First-principles data

Pb₃Sn₂Se₄Te [R3m, #160], (112̄0) surface, 6.5 Å slab
functional: GGA-PBEsol
E_vac − E_VBM: 4.40 eV

TaNbW2C3 [R3m], B substituting for C (site 3 of 3), 1 in 12
functional: PET-OMAD-S (machine-learned potential)
energy of substitution: -0.22 eV

Ni₃Pd₂Ag₃ [C2, #5]
functional: EAM (force field)
V/N: 14.5 Å³ per atom

TiAgIn [P63/mmc], (11-20) surface, 4.6 Å film
functional: GGA-PBEsol
near-Fermi-level density of states (DOS, window half-width ≈ 0.2 eV): 1.117 states/eV per atom

CaMgAl4 [F-43m]
functional: r²SCAN
lattice parameter a: 7.819 Å

Nb₄Ru₅Ni [C2/m, #12]
functional: PET-OMat-S (machine-learned potential)
V/N: 15.4 Å³ per atom

TiIrCuAl [F4̄3m, #216], neutral copper antisite on the aluminum site, supercell size: 32 atoms
functional: HSE12s
near-Fermi-level density of states (DOS, window half-width ≈ 0.4 eV): 0.544 states/eV per atom

Ag7Cu [Cmmm], (100) surface, 19.4 Å film
functional: optPBE-vdW
work function: 4.50 eV

WMoGe₄, (110)-oriented film, thickness of about 9 Å, with substitution of the outermost Mo by V
functional: r²SCAN
net magnetic moment μ: 0.24 μB per atom

FeC₆Sn₂N₆ [P3̄, #147], ultrathin sheet, 1 ML
functional: HSE06+D3
remark: doubtful
electron effective mass m*: 2.79 m0

CaNiGa₂ [Cmcm, #63], (110) surface, 7.4 Å slab
functional: GGA-PBEsol
surface energy σ: 1.28 J/m2

Mg₃ZrCu₄ [R3̄m, #166], titanium-on-zirconium substitution, 1 of 4 replaced
functional: HSE
near-Fermi-level density of states (DOS, window half-width ≈ 0.4 eV): 0.357 states/eV per atom

CaPdMnGe₂ [I4̄m2, #119], (100) surface, 8.3 Å slab
functional: r²SCAN
remark: doubtful
spin polarization near EF: -10.13 %

La3Ag2 [Fmmm]
functional: BEEF-vdW
V/N: 30.5 Å³ per atom

La₂YGa₆ [R3̄m, #166]
functional: HSE
V/N: 23.0 Å³ per atom

Na₂HgSnSe₄ [I4̄, #82], indium-on-mercury substitution, 1 of 4 replaced
functional: HSE
calculated max. energy gap near EF: 1.870 eV
calculated gap between the highest occupied and lowest unoccupied levels: 0.000 eV

Mg₃In₂Sn₃ [P1̄, #2]
functional: GGA-PBEsol
near-Fermi-level density of states (DOS, window half-width ≈ 0.4 eV): 0.415 states/eV per atom

Sc₄ZnS₂ [P2₁/m, #11], phosphorus-on-sulfur substitution, 1 of 8 replaced
functional: PET-MAD-S 1.6 (machine-learned potential)
energy of substitution: 1.00 eV

ScTeSe [Cmcm, #63]
functional: r²SCAN
heat of formation: -1.43 eV per atom

L12 Ni₃Al, manganese-on-aluminum substitution, 1 of 8 replaced
functional: LDA
remark: doubtful: it includes the strain energy of another functional's geometry
energy of substitution: 1.98 eV

Ti4In3 [P63/m], (0001) surface, 11.8 Å film
functional: PET-OMat-S (machine-learned potential)
surface energy σ: 1.06 J/m2

orthorhombic BeSiN2 [Pna21], Cl substituting for N (site 1 of 2), 3.12% Cl
functional: HSE
calculated max. energy gap near EF: 3.445 eV
calculated gap between the highest occupied and lowest unoccupied levels: 2.757 eV

ZrAuZn₂ [F4̄3m, #216], (110) surface, 4.5 Å slab
functional: GGA-PBEsol
surface energy σ: 1.33 J/m2

RbGdO₂ [R3̄m, #166], nitrogen-on-oxygen substitution, 1 of 14 replaced
functional: DD-RSH-CAM
remark: doubtful
calculated max. energy gap near EF: 3.767 eV